Calculated properties

When Np2S3 [Pnma] is calculated with DFT (r2SCAN), the average Bader charge of Np is 1.86 e and the average Bader charge of S is -1.24 e.
We ran DFT (r2SCAN) on YRh2B2C [I4/mmm] and found that its average Bader charge of Y is 1.92 e, its average Bader charge of Rh is -0.51 e, its average Bader charge of B is 0.77 e and its average Bader charge of C is -2.44 e.
When Ti3SnCN [P-3m1] is calculated with DFT (r2SCAN), the average Bader charge of Ti is 1.58 e, the average Bader charge of Sn is -0.89 e, the average Bader charge of C is -1.96 e and the average Bader charge of N is -1.88 e.
When scandium hafnium tantalum carbide (ScHfTa₂C₄) [No. 10] is calculated with DFT (r2SCAN), the average Bader charge of Sc is 1.72 e, the average Bader charge of Hf is 2.04 e, the average Bader charge of Ta is 2.09 e and the average Bader charge of C is -1.98 e.
When sodium cadmium oxide (Na₂CdO₂) [No. 14] is calculated with DFT (r2SCAN), the average Bader charge of Na is 0.85 e, the average Bader charge of Cd is 1.05 e and the average Bader charge of O is -1.38 e.
We ran DFT (r2SCAN) on intermetallic Ti₈FeGa₂ [No. 71] and found that its average Bader charge of Ti is 0.75 e, its average Bader charge of Fe is -2.36 e and its average Bader charge of Ga is -1.82 e.
When strontium zinc palladium fluoride (SrZnPdF₆) [No. 149] is calculated with DFT (r2SCAN), the average Bader charge of Sr is 1.75 e, the average Bader charge of Zn is 1.51 e, the average Bader charge of Pd is 1.30 e and the average Bader charge of F is -0.76 e.
When barium silver telluride (BaAg₈Te₆) [No. 148] is calculated with r2SCAN+rVV10, the average Bader charge of Ag is 0.13 e, the average Bader charge of Ba is 1.38 e and the average Bader charge of Te is -0.40 e.
When Sc8Ru2Au [Imm2] is calculated with DFT (r2SCAN), the average Bader charge of Sc is 1.30 e, the average Bader charge of Ru is -3.60 e and the average Bader charge of Au is -3.23 e.
We ran DFT (r2SCAN) on Y₆C₂Te₃Se [No. 12] and found that its average Bader charge of Y is 1.74 e, its average Bader charge of C is -2.40 e, its average Bader charge of Te is -1.38 e and its average Bader charge of Se is -1.52 e.
When Rh₃GeBi₂ [No. 36] is calculated with DFT (r2SCAN), the average Bader charge of Rh is -0.43 e, the average Bader charge of Ge is 0.37 e and the average Bader charge of Bi is 0.46 e.
When intermetallic La₂Ni [No. 12] is calculated with DFT (r2SCAN), the average Bader charge of La is 0.72 e and the average Bader charge of Ni is -1.45 e.